First-principles data

| compound | symmetry | functional | result |
|---|---|---|---|
| Au2 Pd1 Sr6 | Pnnm | r2SCAN | single-crystal elastic constant C44 9.7 GPa; single-crystal elastic constant C55 8.6 GPa; single-crystal elastic constant C66 7.5 GPa |
| Ca1 Ga2 In2 | I4/mmm | r2SCAN | In 5s orbital occupancy per atom 1.1; band center ε_5s − E_F of occupied In states -5.82 eV; In 5p orbital occupancy per atom 2.1; band center ε_5p − E_F of occupied In states -3.89 eV; Ga 4s orbital occupancy per atom 1.1; band center ε_4s − E_F of occupied Ga states -7.04 eV |
| calcium dodecaboride | Fm-3m | r2SCAN | computed VBM–CBM gap 0.00 eV |
| Fe2RhIr | P4/mmm | r2SCAN | Fe 3d orbital occupancy per atom 6.4; band center ε_3d − E_F of occupied Fe states -4.13 eV; Rh 4d orbital occupancy per atom 8.4; band center ε_4d − E_F of occupied Rh states -3.27 eV; Ir 5d orbital occupancy per atom 8.1; band center ε_5d − E_F of occupied Ir states -3.65 eV |
| Cd1 Dy4 Rh1 | F-43m | r2SCAN | volume per atom 25.7 Å³ per atom |
| Mo3 V2 W4 | P-3m1 | r2SCAN | D(E_F) with spin-orbit interaction 0.43 per eV per atom |
| TiC5H5Cl3 | P2_1/m | r²SCAN+rVV10 | energy separation between the two highest valence bands 0.00 eV |
| CuAlW2O8 | P2/c | r2SCAN | Cu 3d orbital occupancy per atom 9.6; barycentre of the filled part of the Cu 3d band referenced to the valence band edge E_v -1.20 eV; Al 3p orbital occupancy per atom 0.6; barycentre of the filled part of the Al 3p band referenced to the valence band edge E_v -7.29 eV; W 5d orbital occupancy per atom 3.1; barycentre of the filled part of the W 5d band referenced to the valence band edge E_v -6.81 eV |